* Hf1 O3 Sn1 in R-3, +3% biaxial (0001) strain at constant perpendicular cell length: HSE06 calculated direct band gap 4.340 eV
* VSnS4 in Cmmm, at 3 GPa: PBEsol atomic volume 19.5 Å³/atom
* Ni1 O4 W1 in Cmmm, ferromagnetic (001) planes stacked antiferromagnetically: rev-vdW-DF2 net magnetic moment μ 0.00 μB/atom
* altaite (PbTe), +2.4% [001] uniaxial strain, lateral dimensions fixed: GFN1-xTB (tight binding) strain energy E_s 15.99 meV/atom, axial stress under uniaxial loading (tensile positive) 6.750 GPa
* Ba1 Mg2 Pb2 in P4/nmm, +1.5% biaxial (001) strain at constant perpendicular cell length: TPSS calculated energy band gap 0.00 eV
* gamma-TiH in P42/mmc, -1.2% biaxial strain in the (001) plane: MACE-MPA-0 (machine-learned potential) softest optical mode frequency at q = 0 (negative if unstable) 173.1 cm⁻¹
* cubic perovskite PbZrO3: r2SCAN ΔE_f -2.71 eV atom⁻¹
* half-Heusler MgCuSn: PBE (remark: without LO-TO splitting) highest phonon wavenumber at q = 0 (without LO–TO splitting) 216 cm⁻¹
* vacancy-ordered double perovskite Cs2TeCl6, +2% biaxial (001) strain at constant perpendicular cell length: r2SCAN (remark: doubtful) orientationally averaged effective hole mass (harmonic average) 2.707 m₀
* Mo3 S6 Se2 W1 in Cm, at a pressure of 6 GPa: r²SCAN+D3(BJ) (remark: doubtful) electron effective mass 0.49 m₀
* C1 Si1 in Imm2, lattice parameters set to GeC values: rev-vdW-DF2 average nearest-neighbour interatomic distance 1.790 angstrom, avg. 1NN shell distance (Si site) 1.911 angstrom
* Ge3SiO8 in Cmmm, +2% biaxial strain in the (001) plane: PET-OMAD-S (machine-learned potential) strain energy E_s 8.006 meV/atom, mean in-plane stress (negative in compression) 6.793 GPa
* Ni6 Pt3 Ta1 Ti2 in Pmm2: r2SCAN ΔE_f -0.53 eV atom⁻¹
* B8 Mn1 Mo1 Zr2 in Pmmm: AM05 (remark: doubtful: it includes the strain energy of another functional's geometry) ΔE_f -0.72 eV atom⁻¹
* Ge1 Mo1 Si3 W1 in P4mm, +2.4% (001) biaxial strain: PET-MAD-S 1.6 (machine-learned potential) strain energy E_s 20.85 meV/atom, mean in-plane stress (negative in compression) 9.841 GPa
* α-PbO2-type GeO2: rigid-ion Morse (force field) Hill shear modulus 139.8 GPa, polycrystalline Young's modulus (Hill) 359.2 GPa, ν_H 0.284, longitudinal sound velocity v_l (polycrystalline) 8.656 km s⁻¹, v_t (polycrystal) 4.750 km s⁻¹, Debye temperature (elastic) 748.5 K; vs lab value: GeO2 (amorphous): longitudinal speed of sound 3.61 km/s (290 K); GeO2 (amorphous, vitreous): Young's modulus 43.3 GPa (298 K), Poisson's ratio 0.19 (77 K); GeO2 (rutile, P42/mnm): shear modulus 150.9 GPa (293 K, Hill average of single-crystal elastic constants, ultrasonic pulse), transverse speed of sound 4.9 km/s (298 K); GeO2 (tetragonal, P42/mnm): Debye temperature 870 K